At the SevenNet-l3i5 (machine-learned potential) level, Sc2InN3 (space group P-3m1, no. 164) shows a volume of 12 Å³/atom.